AlClI2* → AlI2* + Cl* on a CoAl(110) slab (Al/Co-terminated) with a preadsorbed Cl coverage of 6.6 nm⁻² (in-plane cell area 0.91 nm²) was studied in rev-vdW-DF2 (remark: this method missed its lab check on clean surfaces' barriers; the layer rearranges into a higher form than its reference, and a lower one may exist; the program warned about an electronic state; no saddle was found on the path), where its energy of the proposed path's top above the adsorbed reactant equals 0.62 eV.
An O atom (bonded to 3 In and 1 Zn; 3.31 Å from the defect) at an O vacancy with one H 2.5 Å away (charge -1; as H on metal; the missing O was bonded to 4 In; the metals nearest to the vacant site are In at 1.6 Å, In at 1.9 Å, In at 2.4 Å, In at 2.6 Å and Zn at 3.6 Å) in amorphous indium-zinc oxide (2:1 In:Zn) was studied in HSE06 on r2SCAN geometries (remark: such values missed their lab check; a learned potential made the glass; it may ionize in a larger cell; metals trap two of the electrons, and in HSE06 such forms are almost never as stable as charge +1), where its quadrupole coupling C_Q of ¹⁷O equals 1.83 MHz.
Gallium replacing lithium in LiNbO3-type TaLiO3 was studied in DD-RSH-CAM, where its transition level below conduction band (+2/0) equals 0.58 eV.
a single Mg adatom on uncoated ZrN(100) was studied in RPBE (remark: the same calculation in r2SCAN+rVV10 missed its lab check on metal adatoms; the program warned about an electronic state), where its adsorption energy from the free atom (negative if bound) equals -0.602 eV.
Within HISS, a Ge dangling bond (backed by three O) near the interface of GeO2 on Ge(001) (3.7 Å into the amorphous GeO2 from interface 2, total charge 0, reaction: Ge-H + NH3 → Ge-NH2 + H2) (remark: one path at one site in one model; the bonds that change differ from those named; the products have a lower arrangement; not checked against measurements) is found to have an energy of the final state relative to the neutral passivated site alone and NH3 in the gas of 0.58 eV.
Within r2SCAN+rVV10 on rescaled r2SCAN geometries, interstitial S in IrSi (Pnma) (most stable site, S next to 1 Si and 3 Ir, host Si displaced off the lattice sites, S taken from H2S with release of H2) (remark: not checked against measurements) is found to have a solution energy (without zero-point energy) of 2.99 eV and a solution energy (with zero-point energy from r2SCAN) of 2.94 eV.
Within TASK, S on O's site near the interface of amorphous HfO2 on monolayer WS2 (0.7 Å into the amorphous HfO2 from interface 1, at a site bonded to 2 Hf) (remark: one site in one model; a metastable level in HSE06; not converged with the cell's size; the same calculation in HSE06 missed its lab check) is found to have a transition level above valence band of monolayer WS2 (+2/+1) of 1.20 eV.
The etch step *RuCl2 + *Cl → RuCl3(g) (the Ru is an adatom, and takes Cl from the terrace) on RuAl(110) with a terrace Cl coverage of 1.0 nm⁻² (surface area of 1.00 nm² per cell) was studied in r2SCAN+rVV10 (remark: r2SCAN+rVV10's magnetism here may be an artefact; the open-shell product is less sure), where its zero-point correction to the reaction energy (to the separated products) equals -0.04 eV.
Within DD-r2SCAN, antisite aluminum on the arsenic sublattice in zinc-blende AlAs (total spin moment of 0 μB in the +4 charge state and 1 μB in the +3 charge state) (remark: one charge is never the lowest (negative U); such values missed their lab check) is found to have a vertical emission energy if radiative (electron capture at charge +4) of 1.63 eV and a vertical photoionization energy (hole release from charge +4) of 0.71 eV.
the aqueous cleavage of the Si-O bond of SiF3-OSiH3 (a cluster model of SiO2) by water (6 further explicit waters, in pure water, associative path) was studied in ωB97M-V/C-PCM//B3LYP-D4 (remark: this method missed its lab check; no saddle was found, so a constrained structure stands in for it), where its Gibbs energy of the first transition state relative to the separated reactants (Si-O forms, 25 °C) equals 30.9 kJ/mol and its Gibbs energy of the third transition state relative to the separated reactants (Si-O breaks and 2 H transfers, 25 °C) equals 33.6 kJ/mol.
the gas-phase ligand exchange SnH(CH3)3 + AlH3 → SnH2(CH3)2 + AlH2(CH3) was studied in ωB97X-D3(BJ), where its activation entropy at 298 K and 1 bar (from separated reactants, singlet path) equals -153.5 J/(mol K) and its zero-point contribution to the activation enthalpy (from separated reactants, singlet path) equals 11.4 kJ/mol.
Within r2SCAN ΔSCF on r2SCAN+rVV10 geometries, a C atom (bonded to H, 2 C and Ru; one of 4 alike) of intact adsorbed Ru(EtCp)2 on clean NiSi(010) slab (Miller indices referred to the Pnma cell with b shortest) (at a coverage of 0.44/nm²) (remark: its lab check passed, but had no case like this; the thin slab distorts; the surface is metastable, as it has a lower form; partly dissociated, with a bond stretched by over 18%) is found to have a core-level C 1s binding energy (from the Fermi level, calibrated to one measured line) of 284.70 eV.